Calculations on a two-dimensional structure of monoclinic MoTe2 (1 monolayer) with LDA (remark: doubtful: it includes the strain energy of another functional's geometry) yield a ΔEf of -0.2 eV per atom.
Calculations on Cd2Au3 (space group No. 12) with SevenNet-0 (machine-learned potential) yield a ΔEf of -0.2 eV per atom.
With PBEsol, we obtain for ordered AlAs0.5Sb0.5 (space group No. 160) a ΔEf of -0.2 eV per atom.
With PBE, we obtain for ordered Ga0.75Al0.25Sb (space group No. 8) (remark: doubtful: it includes the strain energy of another functional's geometry) a ΔEf of -0.2 eV per atom.
With rev-vdW-DF2, we obtain for HfSTe (space group No. 156) a ΔEf of -1.3 eV per atom.
With PBE+D3, we obtain for SiGe2N4 (space group No. 11) (remark: doubtful: it includes the strain energy of another functional's geometry) a ΔEf of -0.4 eV per atom.
With optB88-vdW, we obtain for NbSn2TiS8 (space group No. 156) (remark: doubtful: it includes the strain energy of another functional's geometry) a ΔEf of -0.9 eV per atom.
Calculations on W3Zr2HfN6 (space group No. 143) with PBEsol yield a ΔEf of -1.1 eV per atom.
Calculations on ordered SnAs0.25P0.75 (space group No. 221) with PBEsol yield a ΔEf of -0.1 eV per atom.
Calculations on NiPtGeSi (space group No. 31) with PBEsol yield a ΔEf of -0.5 eV per atom.
With PBEsol+D3(BJ), we obtain for ordered Ge1.5Si1.5N4 (space group No. 9) (remark: doubtful: it includes the strain energy of another functional's geometry) a ΔEf of -0.7 eV per atom.
With PBE+D3(BJ), we obtain for InGaS2 (space group R3m) a ΔEf of -0.6 eV per atom.
With SevenNet-0 (machine-learned potential), we obtain for In16Se5S7 (space group Pm) (remark: doubtful: it relaxed to a cell whose proportions differ from the given one's by over 8%) a ΔEf of -0.4 eV per atom.
With PBE, we obtain for WC (space group No. 186) a ΔEf of 0.4 eV per atom. As measured, WC (hexagonal, P-6m2) has a formation enthalpy of -38.1 kJ/mol (298 K, error above 10%).
With PBE, we obtain for LaYCo4Au4As4 (space group Pm) (remark: doubtful: it includes the strain energy of another functional's geometry) a ΔEf of -0.3 eV per atom.
With PET-OMat-S (machine-learned potential), we obtain for Pt2SiGe (space group Pmc21) a ΔEf of -0.5 eV per atom.
Calculations on ScGe (space group No. 63) with LDA (remark: doubtful: it includes the strain energy of another functional's geometry) yield a ΔEf of -0.9 eV per atom.
Calculations on osbornite (TiN) with PBEsol yield a ΔEf of -2.0 eV per atom. Experiment gives TiN (Fm-3m) a formation enthalpy of -336.2 kJ/mol (B1, 298 K).
With PBEsol+D3, we obtain for wurtzite GaSb (remark: doubtful: it includes the strain energy of another functional's geometry) a ΔEf of -0.1 eV per atom. Measurements on GaSb (F-43m) find a formation enthalpy of -43.9 kJ/mol (298 K).
Calculations on Au2AgRb3C6N6 (space group No. 2) with PET-OMat-S (machine-learned potential) yield a ΔEf of -0.2 eV per atom.
With SevenNet-l3i5 (machine-learned potential), we obtain for Ta2MoCN2 (space group Amm2) a ΔEf of -0.7 eV per atom.
With PBEsol, we obtain for Pb4MgSe3Te2 (space group No. 8) (remark: doubtful: it includes the strain energy of another functional's geometry) a ΔEf of -0.5 eV per atom.
Calculations on ordered InP0.75As0.25 (space group No. 38) with MACE-MPA-0 (machine-learned potential) yield a ΔEf of -0.2 eV per atom.
With PBE, we obtain for CaI2 (space group No. 58) (remark: doubtful: it includes the strain energy of another functional's geometry) a ΔEf of -1.7 eV per atom. In the lab, CaI2 (P-3m1) shows a formation enthalpy of -535.9 kJ/mol, or -1.851 eV/atom (298 K).
With RPBE, we obtain for ordered Mg0.75Zn0.25O (space group No. 65) (remark: doubtful: it includes the strain energy of another functional's geometry) a ΔEf of -2.2 eV per atom.
Calculations on In4AlPAs4 (space group Imm2) with PET-OMat-S (machine-learned potential) yield a ΔEf of -0.3 eV per atom.
With r²SCAN, we obtain for PdAuSn8 (space group C222) a ΔEf of -0.1 eV per atom.
With PBEsol, we obtain for Zn4Be2S3Se3 (space group No. 8) a ΔEf of -0.8 eV per atom.
With PBE, we obtain for Sn2GeSTe2 (space group No. 156) (remark: doubtful: it includes the strain energy of another functional's geometry) a ΔEf of -0.2 eV per atom.
With PET-OMAD-S+D3(BJ) (machine-learned potential), we obtain for Sb8Se5STe6 (space group No. 1) a ΔEf of -0.2 eV per atom.
With PBE, we obtain for MoWGe2Si2 (space group No. 12) a ΔEf of -0.2 eV per atom.
Calculations on TiSn2SiO8 (space group No. 6) with MACE-MPA-0 (machine-learned potential) yield a ΔEf of -2.3 eV per atom.